Calculated properties

According to AMSET without the carriers' screening of phonons (r2SCAN's bands fitted to HSE06's, with spin-orbit coupling), BiCd2SbI4 [P2/m] (temperature: 600, bands: hse06, carriers: electrons, doping: 19) has an n-type carrier mobility at 600 K computed with AMSET of 17 cm2/V·s, an electron mobility μ<sub>e</sub> at 600 K along the second-highest-mobility axis (AMSET) of 20 cm2/V·s, a Fröhlich scattering fraction for electrons in the impurity-free crystal at 600 K of 93 %, an inverse electron lifetime due to polar phonons in the impurity-free crystal at 600 K of 181.0 per ps, an electron mobility at n = 10¹⁹ cm⁻³ and 600 K (AMSET) of 15 cm2/V·s and an AMSET n-type conductivity at 600 K for n = 10¹⁹ cm⁻³ of 23 S/cm. At the an optimally tuned hybrid with spin-orbit coupling level, CsTiWO<sub>4</sub>(AsO<sub>4</sub>) [P3] shows a calculated bandgap of 6.0 eV. At the GGA-PBEsol level, SrCu<sub>9</sub>Au<sub>4</sub> [I4/mcm] shows a 300 K nanowire resistivity for a square cross section 8 nm on a side of 21.9 micro-ohm cm. At the r²SCAN level, Ho<sub>2</sub>PdGe<sub>6</sub> [Amm2] (remark: 4f moments left out) shows a net spin moment of 0.0 μB per atom. According to G0W0@r2SCAN, ScZrCu<sub>2</sub> [Fm-3m] has a τ<sub>e</sub> at 2 eV (G₀W₀) of 3.3 fs, an inelastic mean free path of electrons at 2 eV from one-shot GW of 1.4 nm, an inelastic mean free path of electrons at 5 eV from one-shot GW of 0.4 nm, a τ<sub>h</sub> at 2 eV (G₀W₀) of 3.8 fs and a hot-hole inelastic mean free path λ<sub>h</sub> at 2 eV from one-shot GW of 1.8 nm. At the r²SCAN level, the (011) surface of HfPo<sub>2</sub>O<sub>6</sub> [Immm] shows a surface formation energy of 0.9 J/m^2. At the r2SCAN+D4 level, GeNbOI4F [C2] shows a net spin moment of 0.0 μB per atom. At the Meep, on r2SCAN+U level, Rh<sub>2</sub>MoO<sub>6</sub> [P4<sub>2</sub>/mnm] shows an ER of the wire-grid polarizer (WGP) at 365 nm of 17.1 dB and a wire-grid transmittance T at λ = 365 nm of 68 %. At the r²SCAN level, ZnGe<sub>2</sub>Cl<sub>6</sub> [P-31m] shows a mean atomic volume of 26 Å3/atom. According to r²SCAN, LiMg<sub>6</sub>Ga<sub>3</sub> [P6<sub>3</sub>mc] has a D<sub>calc</sub> of 2.98 g/cc, a ΔE vs. competing phases of 67 meV per atom, a cohesive energy of the solid of 2.16 eV/atom and a Fermi-level density of states of 0.35 per eV per atom. At the HSE level, ZrRuTe [F-43m] (temperature: 300) shows a κ<sub>L</sub> along c at 300 K (HSE06, phonon BTE) of 21.41 W/mK. At the r2SCAN+U level, CaMnO<sub>3</sub> [R-3] shows a mean atomic volume of 12 Å3/atom.